Calculated properties

a-SiO$_{2}$ (4.1 OH/nm²), reaction [C2HN3]H* + RuO4 → [C2HN3]ORuO2(OH)* at a full inhibitor layer of 1,2,4-triazole (bound by triazole + OH* → C2H2N3* + H2O; 3.4 per nm²), less one molecule per cell,, 1.45 nm² cell, gas at 10 Pa by transition-state theory on optB88-vdW//r²SCAN+rVV10 (remark: not checked against measurements; from a constrained structure, not a true saddle; one patch of a glass that a learned potential made; the slab has a lower form; with estimated vibrations) -> Arrhenius activation energy for reaction from the adsorbed state (250 °C) 0.95 eV, log k (base 10, k in s⁻¹) for the surface reaction from the adsorbed state at 250 °C 2.1, common logarithm of the rate coefficient for the reverse process (per second) at 250 °C -7.1, lg of the reactive collision probability at the surface at 250 °C -8.9